DFT results

At the optPBE-vdW level, a Sn substitutional on Al in AlGa2InP4 in I-4 (substituted fraction x = 1/5) (remark: doubtful: it includes the strain energy of another functional's geometry) shows a substitution energy of 2.39 eV.
According to GGA-PBEsol, a Br substitutional on Se in ScSe (scandium monoselenide) in P-6m2 (substituted fraction x = 1/18) has a substitution energy of 0.75 eV.